gas-phase reaction PCl3 + H2O → PCl2(OH) + HCl; PBE0-D3(BJ); magnitude of the transition state's imaginary frequency: 482 cm-1; O-H distance in the transition state (breaking bond): 1.104 Å; P-Cl distance in the transition state (breaking bond): 2.937 Å; Cl-H distance in the transition state (forming bond): 1.637 Å; P-O distance in the transition state (forming bond): 1.967 Å
gas-phase reaction MoCp(allyl)(CO)2 + NH3 → Mo(allyl)(NH2)(CO)2 + CpH; PBE0-D3(BJ); magnitude of the transition state's imaginary frequency: 968 cm-1; N-H distance in the transition state (breaking bond): 1.514 Å; Mo-C distance in the transition state (breaking bond): 3.622 Å; C-H distance in the transition state (forming bond): 1.274 Å; Mo-N distance in the transition state (forming bond): 2.083 Å
gas-phase reaction TaF4(OEt) → TaHF4 + MeCHO; PBE0-D3(BJ); magnitude of the transition state's imaginary frequency: 147 cm-1; C-H distance in the transition state (breaking bond): 2.151 Å; Ta-O distance in the transition state (breaking bond): 2.213 Å; Ta-H distance in the transition state (forming bond): 1.816 Å
gas-phase reaction Zn(NMe2)2 → ZnH(NMe2) + MeN=CH2; PBE0-D3(BJ); magnitude of the transition state's imaginary frequency: 678 cm-1; C-H distance in the transition state (breaking bond): 1.601 Å; Zn-N distance in the transition state (breaking bond): 2.039 Å; Zn-H distance in the transition state (forming bond): 1.677 Å
gas-phase reaction BiH2Me → BiH + CH4; PBE0-D3(BJ); magnitude of the transition state's imaginary frequency: 1260 cm-1; Bi-H distance in the transition state (breaking bond): 1.827 Å; Bi-C distance in the transition state (breaking bond): 2.501 Å; C-H distance in the transition state (forming bond): 1.544 Å
the gas-phase reaction Pt(MeCp)HMe2 → Pt(MeCp)Me + CH4; PBE0-D3(BJ); magnitude of the transition state's imaginary frequency: 490 cm-1; Pt-H distance in the transition state (breaking bond): 1.611 Å; Pt-C distance in the transition state (breaking bond): 2.205 Å; C-H distance in the transition state (forming bond): 1.333 Å
gas-phase reaction InI3 + HF → InFI2 + HI; ωB97M-V; magnitude of the transition state's imaginary frequency: 302 cm-1; F-H distance in the transition state (breaking bond): 1.578 Å; In-I distance in the transition state (breaking bond): 3.019 Å; I-H distance in the transition state (forming bond): 1.687 Å; In-F distance in the transition state (forming bond): 2.024 Å
gas-phase reaction HCHO → CO + H2; PBE0-D3(BJ); magnitude of the transition state's imaginary frequency: 1905 cm-1; shortest C-H distance in the transition state (breaking bond): 1.100 Å; longest C-H distance in the transition state (breaking bond): 1.650 Å; H-H distance in the transition state (forming bond): 1.277 Å
gas-phase reaction Sb(NiPr2)3 → SbH(NiPr2)2 + iPrN=CMe2; PBE0-D3(BJ); magnitude of the transition state's imaginary frequency: 821 cm-1; C-H distance in the transition state (breaking bond): 1.448 Å; Sb-N distance in the transition state (breaking bond): 2.469 Å; Sb-H distance in the transition state (forming bond): 1.902 Å
the gas-phase reaction Al(C2H5)2(CH3O) → AlH(C2H5)(CH3O) + C2H4; PBE0-D3(BJ); magnitude of the transition state's imaginary frequency: 654 cm-1; C-H distance in the transition state (breaking bond): 1.736 Å; Al-C distance in the transition state (breaking bond): 2.139 Å; Al-H distance in the transition state (forming bond): 1.678 Å
the gas-phase reaction RuCp2 + H2 → RuCpH + CpH; PBE0-D3(BJ); magnitude of the transition state's imaginary frequency: 668 cm-1; H-H distance in the transition state (breaking bond): 1.766 Å; Ru-C distance in the transition state (breaking bond): 2.322 Å; C-H distance in the transition state (forming bond): 1.640 Å; Ru-H distance in the transition state (forming bond): 1.580 Å
gas-phase reaction AlCpI2 → AlCp + I2; PBE0-D3(BJ) (remark: a bond opens before this saddle, over an unknown barrier); magnitude of the transition state's imaginary frequency: 89 cm-1; shortest Al-I distance in the transition state (breaking bond): 2.426 Å; longest Al-I distance in the transition state (breaking bond): 4.506 Å; I-I distance in the transition state (forming bond): 3.504 Å
gas-phase reaction GaH2(SiH3) → GaH + SiH4; PBE0-D3(BJ); magnitude of the transition state's imaginary frequency: 432 cm-1; Ga-H distance in the transition state (breaking bond): 1.808 Å; Ga-Si distance in the transition state (breaking bond): 2.382 Å; Si-H distance in the transition state (forming bond): 1.821 Å
the gas-phase reaction CH3NHCH2CH2N(CH3)CH3 → CH3N(CH3)CHCH2 + CH3NH2; PBE0-D3(BJ); magnitude of the transition state's imaginary frequency: 1005 cm-1; C-H distance in the transition state (breaking bond): 1.747 Å; C-N distance in the transition state (breaking bond): 1.531 Å; N-H distance in the transition state (forming bond): 1.141 Å
the gas-phase reaction BiPh3 + HF → BiPh2F + C6H6; PBE0-D3(BJ); magnitude of the transition state's imaginary frequency: 649 cm-1; F-H distance in the transition state (breaking bond): 1.292 Å; Bi-C distance in the transition state (breaking bond): 2.478 Å; C-H distance in the transition state (forming bond): 1.258 Å; Bi-F distance in the transition state (forming bond): 2.538 Å
the gas-phase reaction Sn(NMe2)4 + H2S → Sn(NMe2)3(SH) + HNMe2; PBE0-D3(BJ); magnitude of the transition state's imaginary frequency: 688 cm-1; S-H distance in the transition state (breaking bond): 1.583 Å; Sn-N distance in the transition state (breaking bond): 2.112 Å; N-H distance in the transition state (forming bond): 1.354 Å; Sn-S distance in the transition state (forming bond): 3.767 Å
gas-phase reaction Al(N(CH3)2)2(EtCp) → Al(cyclo[C(CHCH3)CHCHCHCH])(N(CH3)2) + HN(CH3)2; PBE0-D3(BJ); magnitude of the transition state's imaginary frequency: 434 cm-1; C-H distance in the transition state (breaking bond): 1.656 Å; Al-N distance in the transition state (breaking bond): 1.961 Å; N-H distance in the transition state (forming bond): 1.151 Å
the gas-phase reaction MgEt2 + H2O → MgEt(OH) + C2H6; PBE0-D3(BJ); magnitude of the transition state's imaginary frequency: 728 cm-1; O-H distance in the transition state (breaking bond): 1.117 Å; Mg-C distance in the transition state (breaking bond): 2.226 Å; C-H distance in the transition state (forming bond): 1.600 Å; Mg-O distance in the transition state (forming bond): 1.990 Å
gas-phase reaction Ge(iPr)Cl3 → GeHCl3 + propene; PBE0-D3(BJ); magnitude of the transition state's imaginary frequency: 779 cm-1; C-H distance in the transition state (breaking bond): 1.808 Å; Ge-C distance in the transition state (breaking bond): 2.103 Å; Ge-H distance in the transition state (forming bond): 1.638 Å
the gas-phase reaction TiCl4 + H2S → TiCl3(SH) + HCl; PBE0-D3(BJ); magnitude of the transition state's imaginary frequency: 328 cm-1; S-H distance in the transition state (breaking bond): 1.728 Å; Ti-Cl distance in the transition state (breaking bond): 2.654 Å; Cl-H distance in the transition state (forming bond): 1.463 Å; Ti-S distance in the transition state (forming bond): 2.444 Å
the gas-phase reaction YH3 + H2O → YH2(OH) + H2; PBE0-D3(BJ); magnitude of the transition state's imaginary frequency: 649 cm-1; O-H distance in the transition state (breaking bond): 1.123 Å; Y-H distance in the transition state (breaking bond): 2.121 Å; H-H distance in the transition state (forming bond): 1.196 Å; Y-O distance in the transition state (forming bond): 2.218 Å
gas-phase reaction WO(OtBu)4 → WO(OH)(OtBu)3 + Me2C=CH2; ωB97M-V; magnitude of the transition state's imaginary frequency: 367 cm-1; C-H distance in the transition state (breaking bond): 1.160 Å; O-C distance in the transition state (breaking bond): 2.755 Å; O-H distance in the transition state (forming bond): 1.694 Å
gas-phase reaction WCl5 + NH3 → WCl4(NH2) + HCl; PBE0-D3(BJ) (remark: spin-orbit coupling is treated only roughly); magnitude of the transition state's imaginary frequency: 302 cm-1; N-H distance in the transition state (breaking bond): 1.602 Å; W-Cl distance in the transition state (breaking bond): 2.908 Å; Cl-H distance in the transition state (forming bond): 1.374 Å; W-N distance in the transition state (forming bond): 1.994 Å